Simulation summary

- Ru2 Si1 [Pnma], Ru excess of 0.2 at.%: RPBE + dilute-defect thermodynamics (remark: the same calculation in r2SCAN missed its lab check on diffusion in compounds; a lower path may exist) Arrhenius activation energy of D_c for the Ru antisite-vacancy pair at 300 °C, including defect formation and migration 4.78 eV, Arrhenius activation energy of D_c for the Si antisite-vacancy pair at 300 °C, including defect formation and migration 4.86 eV, effective E_a of diffusion by the divacancy mechanism at 300 °C, c direction, sum of formation and migration energies 4.82 eV, c-axis effective activation energy for diffusion mediated by Si interstitials at 300 °C, E_f + E_m 4.31 eV